First-principles data

Calculations on a neutral Se monovacancy (site 2 of 3) in Pb₄S₄Se₃Sn₃ (#8) (42-atom cell, from the pure elements) with r2SCAN yield a formation enthalpy of 2.06 eV.
Calculations on a neutral K vacancy in KTlSe2 (I4/mcm) (32-atom cell, from the pure elements) with MACE-MPA-0 (machine-learned potential) yield a formation enthalpy of 2.35 eV.
Calculations on a neutral Al vacancy (site 2 of 5) in In3Al5PAs7 (Pm) (32-atom cell, from the pure elements) with r2SCAN+D4 yield a formation enthalpy of 4.33 eV.
Calculations on a neutral O vacancy in BaAu2O2 (I41/amd) (30-atom cell, from the pure elements) with r2SCAN+D3(BJ)-ATM yield a formation enthalpy of 2.15 eV.
Calculations on neutral O at an interstitial site in L12 Cu₃Pt (32-atom cell, Cu-rich) with optB88-vdW (remark: doubtful: it includes the strain energy of another functional's geometry) yield a formation enthalpy of 0.09 eV.
Calculations on a neutral Mo monovacancy (next to 6 N) in C₂Mo₃N₂Ti (#187) (32-atom cell, from the pure elements) with rMS-RPBEl (remark: doubtful: it includes the strain energy of another functional's geometry) yield a formation enthalpy of 3.46 eV.
Calculations on a neutral Pd-on-Au antisite defect in AuPd₄Pt₃ (#12) (32-atom cell, from the pure elements) with OFR2 (remark: doubtful: it includes the strain energy of another functional's geometry) yield a formation enthalpy of 0.07 eV.
Calculations on a neutral Ti monovacancy in Al₂Mo₅Ti (#115) (32-atom cell, from the pure elements) with PBEsol yield a formation enthalpy of 3.97 eV.
With LDA, we obtain for a neutral Na-on-Pb antisite defect (site 1 of 2) in ordered K₀.₅Na₀.₅PbBr₃ (#146) (30-atom cell, from the pure elements) (remark: doubtful: it includes the strain energy of another functional's geometry) a formation enthalpy of -0.01 eV.
With HSE06, we obtain for a neutral O monovacancy in BaFeIO₆ (#149) (27-atom cell, from the pure elements) (remark: not the ground state; doubtful: it includes the strain energy of another functional's geometry) a formation enthalpy of 1.89 eV.
Calculations on a neutral Au monovacancy in AuCu (#51) (32-atom cell, Cu-rich) with r2SCAN yield a formation enthalpy of 1.05 eV.
Calculations on a neutral Ga-on-Pt antisite defect (site 1 of 3) in Ca₂GaPt₄Zn₃ (#115) (30-atom cell, from the pure elements) with rev-vdW-DF2 (remark: doubtful: it includes the strain energy of another functional's geometry) yield a formation enthalpy of 0.96 eV.
With PBEsol, we obtain for a neutral Si vacancy (site 3 of 6) in SnSi6CGe6 (P1) (28-atom cell, from the pure elements) (remark: doubtful: it relaxed to a cell whose proportions differ from the given one's by over 8%) a formation enthalpy of 1.45 eV.
With vdW-DF-cx, we obtain for a neutral Te-on-Pb antisite in Pb2CdSe2Te (P-3m1) (24-atom cell, from the pure elements) (remark: doubtful: it includes the strain energy of another functional's geometry) a formation enthalpy of 1.65 eV.
Calculations on a neutral Cu self-interstitial in Cu₄MnSe₄ (#121) (36-atom cell, from the pure elements) with r2SCAN+rVV10 (remark: doubtful: it includes the strain energy of another functional's geometry) yield a formation enthalpy of 0.19 eV.
Calculations on a neutral Ir monovacancy in rutile-type IrO₂ (24-atom cell, Ir-rich) with LAK (remark: doubtful: it includes the strain energy of another functional's geometry) yield a formation enthalpy of 4.14 eV.